{"formula": "V₁₁Ge₈", "sg": "Pnma, orthorhombic", "case": "(100) slab", "xc": "PET-MAD, on structures that it relaxed and DFT didn't", "remark": "on (100), with the saddle 1.08 eV below the gas", "energy barrier for dissociating gaseous H₂S on the surface from a machine learning force field (MLFF), with structures optimised by the same model [eV]": 0.00}
{"formula": "chalcopyrite CuGaTe₂", "case": "(110) slab", "xc": "PET-MAD, on structures that it relaxed and DFT didn't", "remark": "on (110), with the saddle 0.30 eV below the gas", "energy barrier for dissociating gaseous H₂S on the surface from a machine learning force field (MLFF), with structures optimised by the same model [eV]": 0.00}
{"formula": "Cu₇Al", "sg": "Fm3̄m, cubic", "case": "(111) slab", "xc": "PET-MAD, on structures that it relaxed and DFT didn't", "remark": "on the Cu side of (111), with the saddle 0.32 eV below the gas", "energy barrier for dissociating gaseous H₂S on the surface from a machine learning force field (MLFF), with structures optimised by the same model [eV]": 0.00}
{"formula": "Ru2Ge3", "sg": "P-4c2", "case": "(112) surface", "xc": "PET-MAD, on structures that it relaxed and DFT didn't", "remark": "on (112), with the saddle 0.92 eV below the gas", "energy barrier for dissociating gaseous H₂S on the surface from a machine learning force field (MLFF), with structures optimised by the same model [eV]": 0.00}